Formula  Space group  System  Method  Remark  Result
H₄Hf₂S₃Se  Cm  -  r2SCAN+D3(BJ)-ATM  doubtful: the cell and its end members may not have kept one structure  ΔE_mix vs. C2/m HfH₂Se₂ and C2/m HfH₂S₂ 0.456 meV per atom
Ge₆S₂Se₃Te  C2/m  -  r²SCAN  doubtful: it includes the strain energy of another functional's geometry  E_form -0.11 eV/atom
Sc2SnTe4  Cmmm  -  GGA-PBEsol  -  bulk modulus B 47 GPa
Hf₃S₈Sn  P2  -  r²SCAN  -  reciprocal of the direction-averaged inverse hole effective mass 0.406 m₀
AlBNbTi₂  P4/mmm  -  GGA-PBEsol  -  average volume per atom 15.4 Å³/atom
Fe₇N₂Ni  I4/mmm  -  PET-OMat-S (machine-learned potential)  -  average volume per atom 10.7 Å³/atom
AgOP₂Sc₂  C2/m  -  HSE  doubtful: it includes the strain energy of another functional's geometry  E_form -1.63 eV/atom
AsCl₄La₄P  C2/m  -  rVV10  -  theoretical band gap E_g 0.00 eV
Al₂BaIrRh  I-4m2  -  r2SCAN+rVV10+SOC  -  E_form -0.65 eV/atom
L12 NbRh₃  -  -  HSE12  -  lowest optical-branch frequency at the BZ center (negative for an imaginary mode) 151.2 cm^-1
PbCu2O3  Cmmm  on the lattice of BaCu2O3  GGA-PBEsol  -  density of states N(E) averaged over approximately E_F ± 0.2 eV 0.328 states/eV per atom
HgPbS₂  P-4m2  at 2 GPa  HSE  -  theoretical band gap E_g 1.16 eV